Calculated properties

With scalar-relativistic LDA, we obtain for an isolated system of one neutral zinc atom and one neutral silver atom (lowest-energy state found, with respect to the isolated atoms) (remark: not checked against measurements) a two-body interaction energy at 2.2 Å separation of -0.729 eV and a two-body interaction energy at 2.4 Å separation of -0.933 eV.

Calculations on an isolated system of one neutral phosphorus atom and one neutral barium atom (lowest-energy state found, with respect to the isolated atoms) with scalar-relativistic CCSD(T) (remark: not checked against measurements) yield a two-body interaction energy at 1 Å separation of 164.2 eV, a two-body interaction energy at 1.1 Å separation of 114.0 eV, a two-body interaction energy at 1.2 Å separation of 78.51 eV, a two-body interaction energy at 1.3 Å separation of 53.19 eV, a two-body interaction energy at 1.4 Å separation of 35.44 eV and a two-body interaction energy at 1.5 Å separation of 23.42 eV.

With scalar-relativistic LDA, we obtain for an isolated system of one neutral potassium atom and one neutral vanadium atom (lowest-energy state found, with respect to the isolated atoms) (remark: not checked against measurements) a two-body interaction energy at 1.8 Å separation of 1.878 eV, a two-body interaction energy at 2 Å separation of 0.561 eV, a two-body interaction energy at 2.2 Å separation of -0.024 eV, a two-body interaction energy at 2.4 Å separation of -0.547 eV and a two-body interaction energy at 2.6 Å separation of -0.859 eV.

With scalar-relativistic PBE0, we obtain for an isolated system of one neutral fluorine atom and one neutral yttrium atom (lowest-energy state found, with respect to the isolated atoms) (remark: not checked against measurements) a two-body interaction energy at 1.6 Å separation of -4.781 eV.

Calculations on an isolated system of one neutral hafnium atom and one neutral rhenium atom (lowest-energy state found, with respect to the isolated atoms) with scalar-relativistic Hartree-Fock (remark: not checked against measurements; lacks spin-orbit coupling, which matters here) yield a two-body interaction energy at 1.8 Å separation of 6.189 eV and a two-body interaction energy at 2 Å separation of 2.849 eV.

With scalar-relativistic MP2, we obtain for an isolated system of one neutral helium atom and one neutral arsenic atom (lowest-energy state found, with respect to the isolated atoms) (remark: not checked against measurements) a two-body interaction energy at 0.07 Å separation of 8024.1 eV, a two-body interaction energy at 0.1 Å separation of 4704.6 eV, a two-body interaction energy at 0.125 Å separation of 3282.9 eV, a two-body interaction energy at 0.15 Å separation of 2391.3 eV, a two-body interaction energy at 0.2 Å separation of 1368.5 eV and a two-body interaction energy at 0.25 Å separation of 843.3 eV.

With scalar-relativistic MP2, we obtain for an isolated system of one neutral cadmium atom and one neutral iodine atom (lowest-energy state found, with respect to the isolated atoms) (remark: not checked against measurements; less sure, as one determinant describes the pair poorly) a two-body interaction energy at 0.9 Å separation of 462.7 eV.

Calculations on the Al + Al system (two neutral atoms in free space) (lowest-energy state found, with respect to the isolated atoms) with scalar-relativistic Hartree-Fock (remark: not checked against measurements) yield a two-body interaction energy at 0.35 Å separation of 1121.1 eV, a two-body interaction energy at 0.4 Å separation of 819.9 eV, a two-body interaction energy at 0.45 Å separation of 627.4 eV, a two-body interaction energy at 0.5 Å separation of 500.8 eV, a two-body interaction energy at 0.6 Å separation of 294.4 eV and a two-body interaction energy at 0.7 Å separation of 173.2 eV.

With scalar-relativistic CCSD(T), we obtain for an isolated system of one neutral niobium atom and one neutral bismuth atom (lowest-energy state found, with respect to the isolated atoms) (remark: not checked against measurements; lacks spin-orbit coupling, which matters here; less sure, as one determinant describes the pair poorly) a two-body interaction energy at 1.5 Å separation of 41.47 eV.

With scalar-relativistic PBE0, we obtain for an isolated pair of neutral He and Au atoms (lowest electronic state found, relative to the separate atoms) (remark: not checked against measurements) a two-body interaction energy at 0.8 Å separation of 51.98 eV, a two-body interaction energy at 0.9 Å separation of 31.84 eV, a two-body interaction energy at 1 Å separation of 19.68 eV, a two-body interaction energy at 1.1 Å separation of 12.26 eV, a two-body interaction energy at 1.2 Å separation of 7.733 eV and a two-body interaction energy at 1.3 Å separation of 4.972 eV.

Calculations on an isolated system of one neutral sodium atom and one neutral technetium atom (lowest-energy state found, with respect to the isolated atoms) with scalar-relativistic PBE0 (remark: not checked against measurements) yield a two-body interaction energy at 0.5 Å separation of 943.2 eV, a two-body interaction energy at 0.6 Å separation of 516.9 eV, a two-body interaction energy at 0.7 Å separation of 303.2 eV, a two-body interaction energy at 0.8 Å separation of 191.3 eV, a two-body interaction energy at 0.9 Å separation of 125.1 eV and a two-body interaction energy at 1 Å separation of 82.87 eV.

Calculations on an isolated system of one neutral gallium atom and one neutral rubidium atom (lowest-energy state found, with respect to the isolated atoms) with scalar-relativistic MP2 (remark: not checked against measurements) yield a two-body interaction energy at 0.9 Å separation of 208.2 eV, a two-body interaction energy at 1 Å separation of 134.9 eV, a two-body interaction energy at 1.1 Å separation of 89.99 eV, a two-body interaction energy at 1.2 Å separation of 61.06 eV, a two-body interaction energy at 1.3 Å separation of 41.87 eV and a two-body interaction energy at 1.4 Å separation of 29.01 eV.

With scalar-relativistic ωB97M-V, we obtain for an isolated pair of neutral Rb and Cd atoms (lowest electronic state found, relative to the separate atoms) (remark: not checked against measurements) a two-body interaction energy at 0.7 Å separation of 895.2 eV, a two-body interaction energy at 0.8 Å separation of 547.0 eV, a two-body interaction energy at 0.9 Å separation of 335.0 eV, a two-body interaction energy at 1 Å separation of 210.5 eV, a two-body interaction energy at 1.1 Å separation of 136.6 eV and a two-body interaction energy at 1.2 Å separation of 91.25 eV.

With scalar-relativistic MP2, we obtain for an isolated system of one neutral silicon atom and one neutral mercury atom (lowest-energy state found, with respect to the isolated atoms) (remark: not checked against measurements) a two-body interaction energy at 0.5 Å separation of 1624.9 eV, a two-body interaction energy at 0.6 Å separation of 908.8 eV, a two-body interaction energy at 0.7 Å separation of 545.5 eV, a two-body interaction energy at 0.8 Å separation of 342.0 eV, a two-body interaction energy at 0.9 Å separation of 214.9 eV and a two-body interaction energy at 1 Å separation of 134.7 eV.

Calculations on an isolated pair of neutral Na and Sn atoms (lowest electronic state found, relative to the separate atoms) with scalar-relativistic ωB97M-V (remark: not checked against measurements) yield a two-body interaction energy at 0.25 Å separation of 6107.5 eV, a two-body interaction energy at 0.3 Å separation of 4034.8 eV, a two-body interaction energy at 0.35 Å separation of 2815.9 eV, a two-body interaction energy at 0.4 Å separation of 2013.3 eV, a two-body interaction energy at 0.45 Å separation of 1452.6 eV and a two-body interaction energy at 0.5 Å separation of 1065.6 eV.

With scalar-relativistic PBE0, we obtain for an isolated system of one neutral iron atom and one neutral lead atom (lowest-energy state found, with respect to the isolated atoms) (remark: not checked against measurements) a two-body interaction energy at 0.35 Å separation of 7637.5 eV, a two-body interaction energy at 0.4 Å separation of 5213.6 eV, a two-body interaction energy at 0.45 Å separation of 3686.8 eV, a two-body interaction energy at 0.5 Å separation of 2669.7 eV, a two-body interaction energy at 0.6 Å separation of 1434.7 eV and a two-body interaction energy at 0.7 Å separation of 801.9 eV.

Calculations on an isolated pair of neutral He and Ni atoms (lowest electronic state found, relative to the separate atoms) with scalar-relativistic Hartree-Fock (remark: not checked against measurements) yield a two-body interaction energy at 2 Å separation of 0.789 eV, a two-body interaction energy at 2.2 Å separation of 0.529 eV, a two-body interaction energy at 2.4 Å separation of 0.349 eV, a two-body interaction energy at 2.6 Å separation of 0.226 eV and a two-body interaction energy at 2.8 Å separation of 0.144 eV.

Calculations on an isolated system of one neutral helium atom and one neutral scandium atom (lowest-energy state found, with respect to the isolated atoms) with scalar-relativistic MP2 (remark: not checked against measurements) yield a two-body interaction energy at 1.2 Å separation of 7.288 eV, a two-body interaction energy at 1.3 Å separation of 4.886 eV, a two-body interaction energy at 1.4 Å separation of 3.312 eV, a two-body interaction energy at 1.5 Å separation of 2.298 eV, a two-body interaction energy at 1.6 Å separation of 1.651 eV and a two-body interaction energy at 1.8 Å separation of 0.970 eV.

With scalar-relativistic MP2, we obtain for an isolated system of one neutral arsenic atom and one neutral yttrium atom (lowest-energy state found, with respect to the isolated atoms) (remark: not checked against measurements) a two-body interaction energy at 0.9 Å separation of 242.5 eV, a two-body interaction energy at 1 Å separation of 159.5 eV, a two-body interaction energy at 1.1 Å separation of 105.9 eV, a two-body interaction energy at 1.2 Å separation of 70.31 eV, a two-body interaction energy at 1.3 Å separation of 46.57 eV and a two-body interaction energy at 1.5 Å separation of 20.10 eV.

With scalar-relativistic LDA, we obtain for an isolated system of one neutral magnesium atom and one neutral thallium atom (lowest-energy state found, with respect to the isolated atoms) (remark: not checked against measurements) a two-body interaction energy at 0.25 Å separation of 9181.8 eV, a two-body interaction energy at 0.3 Å separation of 5896.7 eV, a two-body interaction energy at 0.35 Å separation of 3980.5 eV, a two-body interaction energy at 0.4 Å separation of 2786.2 eV, a two-body interaction energy at 0.45 Å separation of 1994.7 eV and a two-body interaction energy at 0.5 Å separation of 1450.9 eV.

With scalar-relativistic CCSD(T), we obtain for an isolated system of one neutral magnesium atom and one neutral antimony atom (lowest-energy state found, with respect to the isolated atoms) (remark: not checked against measurements) a two-body interaction energy at 2 Å separation of 2.433 eV, a two-body interaction energy at 2.2 Å separation of 0.753 eV and a two-body interaction energy at 2.6 Å separation of -0.150 eV.

With scalar-relativistic PBE0, we obtain for an isolated system of one neutral niobium atom and one neutral hafnium atom (lowest-energy state found, with respect to the isolated atoms) (remark: not checked against measurements) a two-body interaction energy at 0.8 Å separation of 586.3 eV, a two-body interaction energy at 0.9 Å separation of 351.4 eV and a two-body interaction energy at 1 Å separation of 212.1 eV.

Calculations on the Ne + Ne system (two neutral atoms in free space) (lowest-energy state found, with respect to the isolated atoms) with scalar-relativistic ωB97M-V (remark: the same calculation in r2SCAN missed its lab check on noble gases' repulsion below 80 eV) yield a two-body interaction energy at 0.1 Å separation of 7649.0 eV, a two-body interaction energy at 0.125 Å separation of 5367.0 eV, a two-body interaction energy at 0.15 Å separation of 3961.0 eV, a two-body interaction energy at 0.2 Å separation of 2396.3 eV, a two-body interaction energy at 0.25 Å separation of 1570.4 eV and a two-body interaction energy at 0.3 Å separation of 1061.6 eV.

With scalar-relativistic ωB97M-V, we obtain for an isolated system of one neutral helium atom and one neutral iridium atom (lowest-energy state found, with respect to the isolated atoms) (remark: not checked against measurements) a two-body interaction energy at 0.35 Å separation of 694.9 eV, a two-body interaction energy at 0.4 Å separation of 489.9 eV, a two-body interaction energy at 0.45 Å separation of 351.4 eV and a two-body interaction energy at 0.5 Å separation of 255.8 eV.

Calculations on an isolated system of one neutral helium atom and one neutral barium atom (lowest-energy state found, with respect to the isolated atoms) with scalar-relativistic MP2 (remark: not checked against measurements) yield a two-body interaction energy at 0.8 Å separation of 70.62 eV, a two-body interaction energy at 0.9 Å separation of 47.35 eV, a two-body interaction energy at 1 Å separation of 32.83 eV, a two-body interaction energy at 1.1 Å separation of 23.35 eV, a two-body interaction energy at 1.2 Å separation of 16.86 eV and a two-body interaction energy at 1.3 Å separation of 12.23 eV.

Calculations on an isolated system of one neutral nitrogen atom and one neutral chlorine atom (lowest-energy state found, with respect to the isolated atoms) with scalar-relativistic r2SCAN (remark: not checked against measurements) yield a two-body interaction energy at 0.1 Å separation of 8947.0 eV, a two-body interaction energy at 0.125 Å separation of 6291.9 eV, a two-body interaction energy at 0.15 Å separation of 4660.1 eV, a two-body interaction energy at 0.2 Å separation of 2802.8 eV, a two-body interaction energy at 0.25 Å separation of 1792.4 eV and a two-body interaction energy at 0.3 Å separation of 1190.9 eV.

With scalar-relativistic MP2, we obtain for an isolated system of one neutral vanadium atom and one neutral silver atom (lowest-energy state found, with respect to the isolated atoms) (remark: not checked against measurements; less sure, as one determinant describes the pair poorly) a two-body interaction energy at 1.8 Å separation of 2.799 eV and a two-body interaction energy at 2 Å separation of 0.167 eV.

Calculations on an isolated system of one neutral chromium atom and one neutral bismuth atom (lowest-energy state found, with respect to the isolated atoms) with scalar-relativistic r2SCAN (remark: not checked against measurements; lacks spin-orbit coupling, which matters here) yield a two-body interaction energy at 1.1 Å separation of 133.9 eV, a two-body interaction energy at 1.2 Å separation of 89.60 eV, a two-body interaction energy at 1.3 Å separation of 59.39 eV, a two-body interaction energy at 1.4 Å separation of 39.67 eV, a two-body interaction energy at 1.5 Å separation of 26.14 eV and a two-body interaction energy at 1.6 Å separation of 17.15 eV.

With scalar-relativistic Hartree-Fock, we obtain for an isolated system of one neutral tellurium atom and one neutral tungsten atom (lowest-energy state found, with respect to the isolated atoms) (remark: not checked against measurements) a two-body interaction energy at 0.9 Å separation of 478.0 eV and a two-body interaction energy at 1 Å separation of 307.8 eV.

With scalar-relativistic MP2, we obtain for an isolated pair of neutral He and Ag atoms (lowest electronic state found, relative to the separate atoms) (remark: not checked against measurements) a two-body interaction energy at 1.3 Å separation of 4.666 eV, a two-body interaction energy at 1.4 Å separation of 3.147 eV, a two-body interaction energy at 1.5 Å separation of 2.189 eV, a two-body interaction energy at 1.6 Å separation of 1.570 eV, a two-body interaction energy at 1.8 Å separation of 0.874 eV and a two-body interaction energy at 2 Å separation of 0.520 eV.

Calculations on an isolated pair of neutral Pt and Au atoms (lowest electronic state found, relative to the separate atoms) with scalar-relativistic ωB97M-V (remark: not checked against measurements) yield a two-body interaction energy at 0.45 Å separation of 8063.2 eV, a two-body interaction energy at 0.5 Å separation of 5588.2 eV, a two-body interaction energy at 0.6 Å separation of 2888.2 eV, a two-body interaction energy at 0.7 Å separation of 1609.4 eV, a two-body interaction energy at 0.8 Å separation of 934.9 eV and a two-body interaction energy at 0.9 Å separation of 560.1 eV.

With scalar-relativistic Hartree-Fock, we obtain for an isolated system of one neutral boron atom and one neutral iodine atom (lowest-energy state found, with respect to the isolated atoms) (remark: not checked against measurements) a two-body interaction energy at 1.8 Å separation of -0.929 eV and a two-body interaction energy at 2 Å separation of -2.039 eV.